{"compound": "Ge2CO6", "space_group": "C2, No. 5", "method": "HSE06@PBE", "calculated minimum direct band gap [eV]": 5.801}